Calculated properties

At the r2SCAN+rVV10 level, orthorhombic Ba4PI3 (No. 65) shows a states at the Fermi level per eV per atom of its element (Ba 5d) of 0.72, a states at the Fermi level per eV per atom of its element (P 3p) of 0.040 and a states at the Fermi level per eV per atom of its element (I 5p) of 0.033.
According to DFT (r2SCAN), trigonal Mg3IrCu2 (No. 164) has a states at the Fermi level per eV per atom of its element (Ir 5d) of 0.41 and a states at the Fermi level per eV per atom of its element (Cu 3d) of 0.061.
According to DFT (r2SCAN), Ba3CaAu4 (P4/mmm) has a states at the Fermi level per eV per atom of its element (Ba 5d) of 1.04, a states at the Fermi level per eV per atom of its element (Ca 3d) of 0.52 and a states at the Fermi level per eV per atom of its element (Au 5d) of 0.053.
At the DFT (r2SCAN) level, hexagonal Ba6Sn2Ge (No. 189) shows a states at the Fermi level per eV per atom of its element (Ba 5d) of 0.017, a states at the Fermi level per eV per atom of its element (Sn 5s) of 0.00, a states at the Fermi level per eV per atom of its element (Sn 5p) of 0.033, a states at the Fermi level per eV per atom of its element (Ge 4s) of 0.005 and a states at the Fermi level per eV per atom of its element (Ge 4p) of 0.011.
According to DFT (r2SCAN), monoclinic Zr4Ni2In5 (No. 10) has a states at the Fermi level per eV per atom of its element (Zr 4d) of 0.72, a states at the Fermi level per eV per atom of its element (Ni 3d) of 0.41, a states at the Fermi level per eV per atom of its element (In 5s) of 0.018 and a states at the Fermi level per eV per atom of its element (In 5p) of 0.16.
According to DFT (r2SCAN), monoclinic TaNbC (No. 12) has a states at the Fermi level per eV per atom of its element (Ta 5d) of 0.28, a states at the Fermi level per eV per atom of its element (Nb 4d) of 0.36 and a states at the Fermi level per eV per atom of its element (C 2p) of 0.029.
According to DFT (r2SCAN), Ba4PtAs (I4/mcm) has a states at the Fermi level per eV per atom of its element (Ba 5d) of 0.54, a states at the Fermi level per eV per atom of its element (Pt 5d) of 0.086, a states at the Fermi level per eV per atom of its element (As 4s) of 0.020 and a states at the Fermi level per eV per atom of its element (As 4p) of 0.29.
At the r2SCAN+rVV10 level, orthorhombic Sr3Ag6Sb5 (No. 59) shows a states at the Fermi level per eV per atom of its element (Sr 4d) of 0.19, a states at the Fermi level per eV per atom of its element (Ag 4d) of 0.077, a states at the Fermi level per eV per atom of its element (Sb 5s) of 0.022 and a states at the Fermi level per eV per atom of its element (Sb 5p) of 0.55.
At the DFT (r2SCAN) level, monoclinic Sr2NiAs2 (No. 12) shows a states at the Fermi level per eV per atom of its element (Sr 4d) of 0.21, a states at the Fermi level per eV per atom of its element (Ni 3d) of 1.10, a states at the Fermi level per eV per atom of its element (As 4s) of 0.011 and a states at the Fermi level per eV per atom of its element (As 4p) of 0.43.
At the DFT (r2SCAN) level, tetragonal HfIr4Sn6 (No. 121) shows a states at the Fermi level per eV per atom of its element (Hf 5d) of 0.68, a states at the Fermi level per eV per atom of its element (Ir 5d) of 0.29, a states at the Fermi level per eV per atom of its element (Sn 5s) of 0.035 and a states at the Fermi level per eV per atom of its element (Sn 5p) of 0.22.
According to r2SCAN+rVV10, tetragonal BaTl2Sb (No. 99) has a states at the Fermi level per eV per atom of its element (Ba 5d) of 0.31, a states at the Fermi level per eV per atom of its element (Tl 6s) of 0.026, a states at the Fermi level per eV per atom of its element (Tl 6p) of 0.25, a states at the Fermi level per eV per atom of its element (Sb 5s) of 0.005 and a states at the Fermi level per eV per atom of its element (Sb 5p) of 0.12.
According to r2SCAN+U, monoclinic Ag2MnO2(PO4) (No. 12) has a states at the Fermi level per eV per atom of its element (Ag 4d) of 0.39, a states at the Fermi level per eV per atom of its element (Mn 3d) of 0.091, a states at the Fermi level per eV per atom of its element (P 3p) of 0.008 and a states at the Fermi level per eV per atom of its element (O 2p) of 0.16.
At the r2SCAN+rVV10 level, trigonal Ta5S8 (No. 149) shows a states at the Fermi level per eV per atom of its element (Ta 5d) of 0.49 and a states at the Fermi level per eV per atom of its element (S 3p) of 0.078.
At the DFT (r2SCAN) level, orthorhombic manganese aluminum germanide (No. 62) shows a states at the Fermi level per eV per atom of its element (Mn 3d) of 0.62, a states at the Fermi level per eV per atom of its element (Al 3p) of 0.17, a states at the Fermi level per eV per atom of its element (Ge 4s) of 0.042 and a states at the Fermi level per eV per atom of its element (Ge 4p) of 0.16.
According to DFT (r2SCAN), orthorhombic InSn4 (No. 71) has a states at the Fermi level per eV per atom of its element (In 5s) of 0.12, a states at the Fermi level per eV per atom of its element (In 5p) of 0.25, a states at the Fermi level per eV per atom of its element (Sn 5s) of 0.075 and a states at the Fermi level per eV per atom of its element (Sn 5p) of 0.36.
According to DFT (r2SCAN), Y3Ag2Ga9 (Immm) has a states at the Fermi level per eV per atom of its element (Y 4d) of 0.85, a states at the Fermi level per eV per atom of its element (Ag 4d) of 0.091, a states at the Fermi level per eV per atom of its element (Ga 4s) of 0.068 and a states at the Fermi level per eV per atom of its element (Ga 4p) of 0.23.
At the DFT (r2SCAN) level, tetragonal CaCoZnGa2 (No. 123) shows a states at the Fermi level per eV per atom of its element (Ca 3d) of 0.35, a states at the Fermi level per eV per atom of its element (Co 3d) of 0.31, a states at the Fermi level per eV per atom of its element (Zn 3d) of 0.006, a states at the Fermi level per eV per atom of its element (Ga 4s) of 0.023 and a states at the Fermi level per eV per atom of its element (Ga 4p) of 0.22.
According to r2SCAN+rVV10, orthorhombic TcOCl2 (No. 71) has a states at the Fermi level per eV per atom of its element (Tc 4d) of 1.22, a states at the Fermi level per eV per atom of its element (O 2p) of 0.20 and a states at the Fermi level per eV per atom of its element (Cl 3p) of 0.11.
According to DFT (r2SCAN), Mg5Al9 (R-3m) has a states at the Fermi level per eV per atom of its element (Al 3p) of 0.32.
According to DFT (r2SCAN), monoclinic NiCu4Zn (No. 12) has a states at the Fermi level per eV per atom of its element (Ni 3d) of 0.74, a states at the Fermi level per eV per atom of its element (Cu 3d) of 0.11 and a states at the Fermi level per eV per atom of its element (Zn 3d) of 0.008.
According to DFT (r2SCAN), Sc4Co3Ag (P4/mmm) has a states at the Fermi level per eV per atom of its element (Sc 3d) of 0.38, a states at the Fermi level per eV per atom of its element (Co 3d) of 0.14 and a states at the Fermi level per eV per atom of its element (Ag 4d) of 0.041.
According to DFT (r2SCAN), hexagonal Zr4C2BiS (No. 187) has a states at the Fermi level per eV per atom of its element (Zr 4d) of 0.44, a states at the Fermi level per eV per atom of its element (C 2p) of 0.049, a states at the Fermi level per eV per atom of its element (Bi 6s) of 0.020, a states at the Fermi level per eV per atom of its element (Bi 6p) of 0.41 and a states at the Fermi level per eV per atom of its element (S 3p) of 0.031.
According to DFT (r2SCAN), monoclinic Ca2HfNbN4 (No. 10) has a states at the Fermi level per eV per atom of its element (Ca 3d) of 0.14, a states at the Fermi level per eV per atom of its element (Hf 5d) of 0.19, a states at the Fermi level per eV per atom of its element (Nb 4d) of 0.83 and a states at the Fermi level per eV per atom of its element (N 2p) of 0.095.
According to DFT (r2SCAN), tetragonal ZrPd4Zn2Ga (No. 123) has a states at the Fermi level per eV per atom of its element (Zr 4d) of 1.10, a states at the Fermi level per eV per atom of its element (Pd 4d) of 0.22, a states at the Fermi level per eV per atom of its element (Zn 3d) of 0.009, a states at the Fermi level per eV per atom of its element (Ga 4s) of 0.094 and a states at the Fermi level per eV per atom of its element (Ga 4p) of 0.37.
At the DFT (r2SCAN) level, Ba3Mg20In14 (Pm-3m) shows a states at the Fermi level per eV per atom of its element (Ba 5d) of 0.60, a states at the Fermi level per eV per atom of its element (In 5s) of 0.065 and a states at the Fermi level per eV per atom of its element (In 5p) of 0.44.
According to DFT (r2SCAN), Ca2Pd3AgAs4 (P-4m2) has a states at the Fermi level per eV per atom of its element (Ca 3d) of 0.13, a states at the Fermi level per eV per atom of its element (Pd 4d) of 0.24, a states at the Fermi level per eV per atom of its element (Ag 4d) of 0.080, a states at the Fermi level per eV per atom of its element (As 4s) of 0.032 and a states at the Fermi level per eV per atom of its element (As 4p) of 0.32.
At the DFT (r2SCAN) level, triclinic AuGe13Si17P (No. 1) shows a states at the Fermi level per eV per atom of its element (Au 5d) of 0.23, a states at the Fermi level per eV per atom of its element (Ge 4s) of 0.011, a states at the Fermi level per eV per atom of its element (Ge 4p) of 0.063, a states at the Fermi level per eV per atom of its element (Si 3p) of 0.098 and a states at the Fermi level per eV per atom of its element (P 3p) of 0.042.
According to DFT (r2SCAN), tetragonal Mg4Ag5Sn (No. 123) has a states at the Fermi level per eV per atom of its element (Ag 4d) of 0.027, a states at the Fermi level per eV per atom of its element (Sn 5s) of 0.080 and a states at the Fermi level per eV per atom of its element (Sn 5p) of 0.47.
At the DFT (r2SCAN) level, orthorhombic HfZr2Ir3 (No. 71) shows a states at the Fermi level per eV per atom of its element (Hf 5d) of 0.25, a states at the Fermi level per eV per atom of its element (Zr 4d) of 0.32 and a states at the Fermi level per eV per atom of its element (Ir 5d) of 0.15.
According to DFT (r2SCAN), hexagonal Mn4CoGaN2 (No. 187) has a states at the Fermi level per eV per atom of its element (Mn 3d) of 0.49, a states at the Fermi level per eV per atom of its element (Co 3d) of 0.44, a states at the Fermi level per eV per atom of its element (Ga 4s) of 0.12, a states at the Fermi level per eV per atom of its element (Ga 4p) of 0.27 and a states at the Fermi level per eV per atom of its element (N 2p) of 0.18.
According to DFT (r2SCAN), La8CoRuRh2 (P2/m) has a states at the Fermi level per eV per atom of its element (La 5d) of 0.82, a states at the Fermi level per eV per atom of its element (La 4f) of 0.077, a states at the Fermi level per eV per atom of its element (Co 3d) of 0.24, a states at the Fermi level per eV per atom of its element (Ru 4d) of 0.14 and a states at the Fermi level per eV per atom of its element (Rh 4d) of 0.13.
At the DFT (r2SCAN) level, hexagonal Hf6MnSb2 (No. 189) shows a states at the Fermi level per eV per atom of its element (Hf 5d) of 0.48, a states at the Fermi level per eV per atom of its element (Mn 3d) of 0.49, a states at the Fermi level per eV per atom of its element (Sb 5s) of 0.004 and a states at the Fermi level per eV per atom of its element (Sb 5p) of 0.042.